Calculated properties

## RbH2Br2Cl (Imm2, no. 44)
HSE results
theoretical least direct gap: 6.49 eV

## BaPb2O3 (R-3m, no. 166)
r²SCAN results
density-of-states mass of the electrons: 0.73 mₑ
electron mass in the lightest direction: 0.36 mₑ
electron mass in the heaviest direction: 0.56 mₑ
electrons' distance to the next band at their edge: 0.00 eV
density-of-states mass of the holes: 0.46 mₑ
hole mass in the lightest direction: 0.33 mₑ

## NiMnPo2O6 (R3, no. 146)
r²SCAN+U results
volume: 13.2 Å³ per atom

## KBiO2 (Cm, no. 8)
r²SCAN results
static dielectric constant: 33.3

## TiSiS4 (I-4, no. 82)
HSE results
theoretical band gap: 2.40 eV

## ZnGeSiO5 (C2/c, no. 15)
a calculation of effective masses (r²SCAN on HSE06's structure, without spin-orbit coupling) results
mean hole mass: 2.25 mₑ
density-of-states mass of the electrons: 0.35 mₑ
electron mass in the lightest direction: 0.34 mₑ
electron mass in the heaviest direction: 0.37 mₑ
electrons' distance to the next band at their edge: 2.13 eV
density-of-states mass of the holes: 4.65 mₑ

## LaZrOS2 (Pnma, no. 62)
r²SCAN+rVV10 results
formation energy: -2.68 eV per atom

## CsScI3 (P6_3/mmc, no. 194)
vdW-DF-cx results
density: 4.81 g/cm³
energy above competing phases: -16 meV/atom
states at Fermi level: 0.52 per eV per atom

## PdTl (P6/mmm, no. 191)
GGA-PBEsol results
resistivity at 300 K: 13.7 μΩ cm

## GaSn2TaO8 (P2, no. 3)
HSE results
theoretical least direct gap: 4.53 eV

## alane (Pm-3m, no. 221)
r²SCAN results
electronic permittivity: 3.57
lowest optical vibration at Γ: 575 cm⁻¹
highest vibration at Γ, with the longitudinal shift: 2124 cm⁻¹

## ScTeCl (Pmmn)
r²SCAN+D4 results
lowest optical vibration: 57 cm⁻¹
highest vibration at Γ, with the longitudinal shift: 311 cm⁻¹
total width of the hyperbolic ranges: 147 cm⁻¹
lowest polar vibration: 104 cm⁻¹